We ran r2SCAN ΔSCF on Sb on Ga's site in zinc-blende GaP (F-43m) (charge +2, atom: P with 3 Ga at 2.41 Å and 1 Sb at 2.49 Å, 2.5 Å from the defect) (remark: such values missed their lab check, which had only other elements; one k-point can split like atoms by about 0.3 eV) and found that its core-level P 2p binding-energy shift (relative to the perfect crystal) is 1.22 eV, its initial-state part of the P 2p shift (relative to the perfect crystal) is 1.35 eV and its final-state (screening) part of the P 2p shift (relative to the perfect crystal) is -0.13 eV. We ran HSE06 ΔSCF on r2SCAN geometries on the P_Si–N_O complex in zircon (ZrSiO4) (charge 0, atom: P with 1 N at 1.56 Å and 3 O at 1.57 Å, part of the defect) (remark: such values missed their lab check, which had only other elements) and found that its core-level P 2p binding-energy shift (relative to P on Si's site at charge +1) is -1.40 eV. When the O_P–Mg_In complex in zinc-blende indium(III) phosphide (No. 216) (charge 0, atom: P with 3 In at 2.53 to 2.56 Å and 1 Mg at 2.57 Å, 2.6 Å from the defect) is calculated with PBEsol ΔSCF on r2SCAN geometries (remark: such values missed their lab check, which had only other elements; one k-point can split like atoms by about 0.3 eV), the core-level P 2p binding-energy shift (relative to the perfect crystal) is -0.34 eV.